r2SCAN shifted to the HSE06 gap predicts that monoclinic HfTmF$_{7}$ [P2$_{1}$] (remark: 4f levels left out) has an onset of direct absorption at 1 per μm of 9.50 eV, a calculated onset above band gap of 0.32 eV, an onset of direct absorption at 10 per μm of 9.61 eV, a direct absorption at 589 nm of 0.00 per μm and an efficiency of an ideal solar cell 0.5 μm thick by direct absorption of 0.0 %.
r2SCAN+rVV10 shifted to the HSE06 gap gives monoclinic ZnNaKCl$_{4}$ [P2$_{1}$/m] an onset of direct absorption at 1 per μm of 6.02 eV, a calculated onset above band gap of 0.06 eV, an onset of direct absorption at 10 per μm of 6.77 eV, a direct absorption at 589 nm of 0.00 per μm and an efficiency of an ideal solar cell 0.5 μm thick by direct absorption of 0.0 %.
r2SCAN shifted to the HSE06 gap gives rhombohedral BiFrF$_{6}$ [R$\bar{3}$] an onset of direct absorption at 1 per μm of 5.41 eV, a calculated onset above band gap of 0.27 eV, an onset of direct absorption at 10 per μm of 5.63 eV, a direct absorption at 589 nm of 0.00 per μm and an efficiency of an ideal solar cell 0.5 μm thick by direct absorption of 0.0 %.
r2SCAN+rVV10 shifted to the HSE06 gap gives monoclinic UPm$_{2}$Rb$_{2}$S$_{6}$ [C2/m] (remark: 4f levels left out) an onset of direct absorption at 1 per μm of 2.88 eV, a calculated onset above band gap of 0.10 eV, an onset of direct absorption at 10 per μm of 4.46 eV, a direct absorption at 589 nm of 0.00 per μm and an efficiency of an ideal solar cell 0.5 μm thick by direct absorption of 3.7 %.
r2SCAN+rVV10 shifted to the HSE06 gap gives triclinic C$_{10}$H$_{22}$MgN$_{4}$O$_{16}$P$_{4}$ [P$\bar{1}$] an onset of direct absorption at 1 per μm of 5.84 eV, a calculated onset above band gap of 0.08 eV, an onset of direct absorption at 10 per μm of 5.93 eV, a direct absorption at 589 nm of 0.00 per μm and an efficiency of an ideal solar cell 0.5 μm thick by direct absorption of 0.0 %.
r2SCAN+rVV10 shifted to the HSE06 gap predicts that rhombohedral In$_{2}$TlNaBr$_{8}$ [R32] has an onset of direct absorption at 1 per μm of 4.25 eV, a calculated onset above band gap of 0.16 eV, an onset of direct absorption at 10 per μm of 4.53 eV, a direct absorption at 589 nm of 0.00 per μm and an efficiency of an ideal solar cell 0.5 μm thick by direct absorption of 0.0 %.
r2SCAN shifted to the HSE06 gap predicts that trigonal Sr$_{2}$H$_{3}$I [P$\bar{3}$m1] has an onset of direct absorption at 1 per μm of 3.59 eV, a calculated onset above band gap of 0.60 eV, an onset of direct absorption at 10 per μm of 3.88 eV, a direct absorption at 589 nm of 0.00 per μm and an efficiency of an ideal solar cell 0.5 μm thick by direct absorption of 0.7 %.
r2SCAN+rVV10 shifted to the HSE06 gap predicts that CsAgScCl5 [C2/c] has an onset of direct absorption at 1 per μm of 4.39 eV, a calculated onset above band gap of 0.24 eV, an onset of direct absorption at 10 per μm of 4.73 eV, a direct absorption at 589 nm of 0.00 per μm and an efficiency of an ideal solar cell 0.5 μm thick by direct absorption of 0.0 %.
r2SCAN shifted to the HSE06 gap gives monoclinic HfNpBa$_{2}$O$_{6}$ [C2/m] an onset of direct absorption at 1 per μm of 4.07 eV, a calculated onset above band gap of 0.33 eV, an onset of direct absorption at 10 per μm of 4.88 eV, a direct absorption at 589 nm of 0.00 per μm and an efficiency of an ideal solar cell 0.5 μm thick by direct absorption of 0.1 %.
r2SCAN+rVV10 shifted to the HSE06 gap gives C7H6ClNO5 [P21] an onset of direct absorption at 1 per μm of 4.98 eV, a calculated onset above band gap of 0.06 eV, an onset of direct absorption at 10 per μm of 5.05 eV, a direct absorption at 589 nm of 0.00 per μm and an efficiency of an ideal solar cell 0.5 μm thick by direct absorption of 0.0 %.
r2SCAN+U+rVV10 shifted to the HSE06 gap predicts that monoclinic In$_{2}$Mn$_{3}$Br$_{8}$ [C2/m] has an onset of direct absorption at 1 per μm of 3.84 eV, a calculated onset above band gap of 0.13 eV, an onset of direct absorption at 10 per μm of 4.04 eV, a direct absorption at 589 nm of 0.00 per μm and an efficiency of an ideal solar cell 0.5 μm thick by direct absorption of 0.2 %.
r2SCAN+rVV10 shifted to the HSE06 gap predicts that trigonal RhCdCsBr$_{6}$ [P312] has an onset of direct absorption at 1 per μm of 3.21 eV, a calculated onset above band gap of 0.01 eV, an onset of direct absorption at 10 per μm of 3.31 eV, a direct absorption at 589 nm of 0.00 per μm and an efficiency of an ideal solar cell 0.5 μm thick by direct absorption of 2.7 %.
r2SCAN shifted to the HSE06 gap gives triclinic GaInZnSeS$_{3}$ [P1] an onset of direct absorption at 1 per μm of 2.83 eV, a calculated onset above band gap of 0.07 eV, an onset of direct absorption at 10 per μm of 3.72 eV, a direct absorption at 589 nm of 0.00 per μm and an efficiency of an ideal solar cell 0.5 μm thick by direct absorption of 6.7 %.
r2SCAN+U shifted to the HSE06 gap predicts that BaSrCoO4 [P21/m] has an onset of direct absorption at 1 per μm of 3.32 eV, a calculated onset above band gap of 0.03 eV, an onset of direct absorption at 10 per μm of 3.78 eV, a direct absorption at 589 nm of 0.00 per μm and an efficiency of an ideal solar cell 0.5 μm thick by direct absorption of 2.1 %.
r2SCAN shifted to the HSE06 gap gives TlSc(SO4)2 [C2/m] an onset of direct absorption at 1 per μm of 6.58 eV, a calculated onset above band gap of 0.23 eV, an onset of direct absorption at 10 per μm of 6.72 eV, a direct absorption at 589 nm of 0.00 per μm and an efficiency of an ideal solar cell 0.5 μm thick by direct absorption of 0.0 %.
r2SCAN+rVV10 shifted to the HSE06 gap predicts that C9H21O4P [P63] has an onset of direct absorption at 1 per μm of 7.33 eV, a calculated onset above band gap of 0.17 eV, an onset of direct absorption at 10 per μm of 7.72 eV, a direct absorption at 589 nm of 0.00 per μm and an efficiency of an ideal solar cell 0.5 μm thick by direct absorption of 0.0 %.